We ran r2SCAN+rVV10 on the reaction C6H13S* + H2O → HexSH + OH* at a full inhibitor layer of hexanethiol (bound by HexSH + OH* → C6H13S* + H2O; 4.2 per nm²) on amorphous HfO2 with 6.7 OH per nm² (1.19 nm² cell) (remark: one patch of a glass that a learned potential made) and found that its length of the new O-Hf bond in the product is 2.09 Å.